Formula, Symmetry, Theory, Result, lab value
U3Ga5, "Cmcm, No. 63", DFT-r2SCAN, n(Ga 4p) per atom summed over filled states 1.9; normalized first moment of the occupied Ga 4p projected density of states about E_F -2.42 eV, -
Hf5Co2Bi2, "Cmce, No. 64", DFT-r2SCAN, formation energy from the elements -0.29 eV per atom, -
MgMoPoO6, "P21212, No. 18", r2SCAN+rVV10, n(Mo 4d) per atom summed over filled states 3.4; occupied Mo 4d band center relative to the valence band maximum -4.21 eV; n(Po 6p) per atom summed over filled states 1.7; occupied Po 6p band center relative to the valence band maximum -3.85 eV; n(O 2p) per atom summed over filled states 4.9; occupied O 2p band center relative to the valence band maximum -2.30 eV, -
DyAl, Pm-3m, DFT-r2SCAN, shear modulus G 38.6 GPa; E-modulus 97.5 GPa; transverse contraction ratio 0.26; density ρ 6.84 g/cm3; bulk modulus B 68.5 GPa; elastic anisotropy (universal index) 4.1, "DyAl (rhombic, Pbcm): density 6.783 g/cm³ (X-ray density)"